Simulation summary

We ran rev-vdW-DF2 on a single Ir adatom on Ir(211) with H preadsorbed at 5.5 × 10¹⁴ atoms/cm² (slab cell with a surface area of 1.09 nm²) and found that its shortest iridium-iridium bond from adsorbate to surface is 2.54 angstrom.